Simulation summary

Calculations on CsBi₂F₇ (Cmmm, orthorhombic) (uniaxial ε_[001] = +1.5%, ε_⊥ = 0) with PET-MAD-S 1.6 (machine-learned potential) yield a lowest ω_opt(Γ) (< 0 if imaginary) of -45.94 cm^-1.

With PBEsol, we obtain for KAl₂F₇ (Cmmm, orthorhombic) a lowest ω_opt(Γ) (< 0 if imaginary) of -55.51 cm^-1, an average ε_∞ of 2.151 and a n_∞ (orientational average) of 1.467.